Crystal  Space group  Functional  Mean effective mass of conduction electrons from one-shot GW [mₑ]
Ag2HgSnTe3S  #8  G0W0@r²SCAN, with spin-orbit coupling where it matters, averaged at 300 K, over all directions  0.111
double perovskite Ba2InNbO6  -  G0W0@r²SCAN, with spin-orbit coupling where it matters, averaged at 300 K, over all directions  2.40
Ba3Ti3O6(BO3)2  #189  G0W0@r²SCAN, with spin-orbit coupling where it matters, averaged at 300 K, over all directions  1.63